Simulation summary

tetragonal CTe2 (P42/mnm) was studied in HSE06+D3 (remark: doubtful), where its electron effective mass equals 0.74 mₑ.
Within AM05, LaLuO3 (P3m1) (+1.5% uniaxial strain along [11-20]) (remark: doubtful) is found to have an electron effective mass of 1.11 mₑ.
trigonal Ge4Sn2S3Te3 (P3m1) was studied in DFT-r2SCAN (remark: doubtful: the gap is so narrow that the bands may be crossed or inverted), where its calculated Eg^dir equals 0.581 eV.
Mg4MnPd5 (P4/mmm) was studied in DFT-PBEsol (remark: not the ground state; without LO-TO splitting), where its top zone-centre optical mode equals 303 1/cm.